First-principles data

* Ga4PAs2Sb [P-4m2, No. 115], S_As center, 1 in 8: vdW-DF-C09 calculated ε(lowest unoccupied) − ε(highest occupied) 0.000 eV
* Sc2SbSe (0 0 1) [Pmmn, No. 59], 13.8 Å film: DFT-r2SCAN electron work function 4.52 eV
* Ta11NbCr4 [Pm-3m, No. 221]: r2SCAN-L (remark: doubtful: it includes the strain energy of another functional's geometry) ΔEf 0.11 eV atom⁻¹
* Li2CaI4 (1 1 0) [C2/m, No. 12], 17.3 Å film: DFT (LDA) electron affinity χ 3.00 eV